## NiSi (nickel monosilicide) (Pmmn)
OFR2 results
D(E) averaged from about 0.2 eV below to about 0.2 eV above EF: 0.272 states/eV per atom
mean Fermi speed: 5.801 10⁵ m/s

## CaAgGa3 (I-4m2)
DFT-LDA results
D(E) averaged from about 0.2 eV below to about 0.2 eV above EF: 0.349 states/eV per atom

## Zr3N2 (R-3m)
HSEsol results
D(E) averaged from about 0.2 eV below to about 0.2 eV above EF: 0.310 states/eV per atom

## In3Sn (Pm-3m)
HISS results
remark: doubtful
D(E) averaged from about 0.2 eV below to about 0.2 eV above EF: 0.388 states/eV per atom
mean Fermi speed: 10.94 10⁵ m/s

## Ba2AuCu (Amm2)
DFT (r2SCAN) results
D(E) averaged from about 0.2 eV below to about 0.2 eV above EF: 0.722 states/eV per atom
mean Fermi speed: 4.272 10⁵ m/s
free-carrier plasma energy averaged over all directions: 3.557 eV
directionally averaged resistivity–mean free path product: 19.38 10⁻¹⁶ Ω m²

## SnCu (P6/mmm)
WC results
D(E) averaged from about 0.2 eV below to about 0.2 eV above EF: 0.402 states/eV per atom

## HfTaMoRu (P4mm)
DFT (PBEsol) results
D(E) averaged from about 0.2 eV below to about 0.2 eV above EF: 0.740 states/eV per atom
mean Fermi speed: 4.056 10⁵ m/s
G_Hill: 88.37 GPa
Hill Young's modulus EH: 234.2 GPa
elastic stiffness constant C11: 361.6 GPa
elastic stiffness constant C12: 173.4 GPa

## YNb2Ni2 (I4/mmm)
DFT-LDA results
D(E) averaged from about 0.2 eV below to about 0.2 eV above EF: 1.435 states/eV per atom

## YZr2Al6 (P6/mmm)
MS-B86bl results
D(E) averaged from about 0.2 eV below to about 0.2 eV above EF: 0.343 states/eV per atom

## MoN (molybdenum mononitride) (P6_3/mmc), -1.2% biaxial strain parallel to (11-20)
MS-PBEl results
D(E) averaged from about 0.2 eV below to about 0.2 eV above EF: 0.355 states/eV per atom
strain energy Es: 7.542 meV atom⁻¹
mean biaxial stress (tension positive): -9.545 GPa

## HfVS4 (P2/m)
vdW-DF-C09 results
D(E) averaged from about 0.2 eV below to about 0.2 eV above EF: 0.479 states/eV per atom
spin polarisation near the Fermi level: 79.65 %
largest single-site spin moment (m_max): 1.066 μ_B

## kotulskite (palladium monotelluride), +2.4% biaxial strain parallel to (10-10)
sX-LDA results
D(E) averaged from about 0.2 eV below to about 0.2 eV above EF: 0.408 states/eV per atom
mean Fermi speed: 7.033 10⁵ m/s

## MnGa (P213), at 15 GPa
DFT (r2SCAN) results
D(E) averaged from about 0.2 eV below to about 0.2 eV above EF: 0.466 states/eV per atom
spin polarisation near the Fermi level: -25.24 %
largest single-site spin moment (m_max): 3.099 μ_B

## WAu5 (Cmmm)
DFT-LDA results
D(E) averaged from about 0.2 eV below to about 0.2 eV above EF: 0.835 states/eV per atom

## AuBiTe2 (R-3m)
hybrid DFT (HSE06) results
D(E) averaged from about 0.2 eV below to about 0.2 eV above EF: 0.257 states/eV per atom
mean Fermi speed: 8.512 10⁵ m/s

## V2B3 (Cmcm), [100] axis strained by +3%, remaining dimensions unchanged
hybrid DFT (HSE06) results
D(E) averaged from about 0.2 eV below to about 0.2 eV above EF: 0.311 states/eV per atom
strain energy Es: 12.26 meV atom⁻¹
uniaxial stress σ (positive in tension): 15.67 GPa